Simulation summary

single adatom of Mo on the Ta(110) substrate capped with one pseudomorphic Ti layer; r2SCAN+rVV10 (remark: not checked against measurements; the program warned about an electronic state; the added element's arrangement is assumed); lowest hopping diffusion barrier 0.322 eV; exchange diffusion barrier with a surface atom 0.791 eV
Mo/Ti(0001) (single adatom, 1.5% biaxial compression); RPBE (remark: not checked against measurements; functionals disagree on its spin); lowest hopping diffusion barrier 0.134 eV
Ag monomer on Pd(111); r2SCAN+rVV10 (remark: this method missed its lab check on barriers; the slab's magnetism may be an artefact); lowest hopping diffusion barrier 0.087 eV
C monomer on Mo(110); GGA-PBEsol (remark: the same calculation in r2SCAN+rVV10 missed its lab check on barriers); lowest hopping diffusion barrier 1.189 eV
a single C adatom on bare TiN(111), ending in Ti; rev-vdW-DF2 (remark: the same calculation in r2SCAN+rVV10 missed its lab check on barriers; the program warned about an electronic state); lowest hopping diffusion barrier 0.996 eV
lone Pt ad-atom directly on GaN(10-10), with no layer in between; GGA-PBEsol (remark: the same calculation in r2SCAN+rVV10 missed its lab check on barriers); lowest hopping diffusion barrier 0.793 eV; Ea for hopping along the second-fastest diffusion direction 1.442 eV
single adsorbed Rh atom on Rh(111) surface-alloyed with Si to 25% of the top layer; r2SCAN+rVV10 (remark: not checked against measurements; the slab's magnetism may be an artefact; the added element's arrangement is assumed); lowest hopping diffusion barrier 1.067 eV
Ni monomer on W(110); r2SCAN+rVV10 (remark: this method missed its lab check on barriers); lowest hopping diffusion barrier 0.491 eV
single Ru adatom on Cu(111) with 0.25 ML Si substituted into the top layer; RPBE (remark: not checked against measurements; a lower site may have been missed; functionals disagree on its spin; the added element's arrangement is assumed); lowest hopping diffusion barrier 1.347 eV; exchange diffusion barrier with a surface atom 0.812 eV
W monomer on Au(111); RPBE (remark: the same calculation in r2SCAN+rVV10 missed its lab check on barriers; the adatom is metastable, as it's lower once it enters or rearranges the surface); lowest hopping diffusion barrier 0.040 eV; exchange diffusion barrier with a surface atom 0.077 eV
single adsorbed Ru atom on Ru(0001) surface-alloyed with Ta to 25% of the top layer; r2SCAN+rVV10 (remark: not checked against measurements; functionals disagree on its spin; the added element's arrangement is assumed); lowest hopping diffusion barrier 0.537 eV
one titanium atom adsorbed on a graphene sheet; GGA-PBEsol (remark: the same calculation in r2SCAN+rVV10 missed its lab check on barriers); lowest hopping diffusion barrier 0.631 eV
a single Cu adatom on Hf(0001); GGA-PBEsol (remark: the same calculation in r2SCAN+rVV10 missed its lab check on barriers); lowest hopping diffusion barrier 0.118 eV
Si monomer on Ir(111); RPBE (remark: the same calculation in r2SCAN+rVV10 missed its lab check on barriers); lowest hopping diffusion barrier 0.306 eV
a single Co adatom on one layer of pseudomorphic Ni on Co(0001); r2SCAN+rVV10 (remark: not checked against measurements; the added element's arrangement is assumed); lowest hopping diffusion barrier 0.047 eV
a single Mn adatom on Ag(111); GGA-PBEsol (remark: the same calculation in r2SCAN+rVV10 missed its lab check on barriers); lowest hopping diffusion barrier 0.055 eV